crystal  case  method  remark  nuclear quadrupole coupling constant C_Q of ¹⁷O [MHz]  quadrupolar asymmetry parameter ηQ
amorphous InGaZnO4 quenched at 270 K/ps  O atom (neighbours Zn at 2.00 Å (which has 4 O), In at 2.04 Å (5 O), Ga at 2.04 Å (5 O), In at 2.33 Å (5 O); 2.92 Å from the defect) at an O vacancy (charge 0; the missing O was bonded to 2 In and 2 Zn; nearest metals Zn at 1.7 Å, In at 1.9 Å, In at 2.1 Å, Zn at 2.6 Å and Zn at 3.2 Å)  DFT (r2SCAN)  such values missed their lab check; a learned potential made the glass  -2.89  0.51